Within r2SCAN, IrCaSi (P4/nmm) is found to have a nearest-neighbour Ir–Si distance of 2.42 Å and a nearest-neighbour Ca–Si distance of 3.08 Å.
MoNb2Ta (I4/mmm) was studied in r2SCAN, where its nearest-neighbour Nb–Mo distance equals 2.78 Å, its nearest-neighbour Ta–Mo distance equals 2.79 Å and its nearest-neighbour Ta–Nb distance equals 2.86 Å.
Within r2SCAN, YNa2IO6 (P2_1/c) is found to have a nearest-neighbour I–O distance of 1.87 Å, a nearest-neighbour Y–O distance of 2.22 Å and a nearest-neighbour Na–O distance of 2.37 Å.
Rh4Sc4Y3 (Immm) was studied in r2SCAN, where its nearest-neighbour Sc–Rh distance equals 2.62 Å and its nearest-neighbour Y–Rh distance equals 3.01 Å.
Within r2SCAN, Ca2AgIn5 (Cmcm) is found to have a nearest-neighbour Ag–In distance of 2.69 Å, an In–In nearest-neighbor distance of 2.92 Å and a nearest-neighbour Ca–In distance of 3.29 Å.
ZnPt7Sr2P3 (I-4m2) was studied in r2SCAN, where its nearest-neighbour Pt–P distance equals 2.35 Å, its Pt–Pt nearest-neighbor distance equals 2.79 Å, its nearest-neighbour Pt–Zn distance equals 2.79 Å and its nearest-neighbour Sr–P distance equals 3.09 Å.
Mn5S6 (C2/m) was studied in r2SCAN, where its nearest-neighbour Mn–S distance equals 2.46 Å.
U2AcRb3Te6 (C2/m) was studied in r2SCAN+rVV10, where its nearest-neighbour U–Te distance equals 3.21 Å, its nearest-neighbour Ac–Te distance equals 3.32 Å and its nearest-neighbour Rb–Te distance equals 3.59 Å.
Within r2SCAN, LaMg4Ir (Pmma) is found to have a nearest-neighbour Mg–Ir distance of 2.67 Å, a nearest-neighbour La–Ir distance of 2.74 Å and a Mg–Mg nearest-neighbor distance of 2.91 Å.
Tl4GeCl6 (Cc) was studied in r2SCAN+rVV10, where its nearest-neighbour Ge–Cl distance equals 2.31 Å and its nearest-neighbour Tl–Cl distance equals 2.96 Å.
AgScAs2 (P4/nmm) was studied in r2SCAN, where its Ag–Ag nearest-neighbor distance equals 2.71 Å, its As–As nearest-neighbor distance equals 2.71 Å, its nearest-neighbour Ag–As distance equals 2.78 Å and its nearest-neighbour Sc–As distance equals 2.84 Å.
Pt2MgScLa (I-4m2) was studied in r2SCAN, where its nearest-neighbour Mg–Pt distance equals 2.71 Å, its nearest-neighbour Sc–Pt distance equals 2.71 Å and its nearest-neighbour La–Pt distance equals 3.29 Å.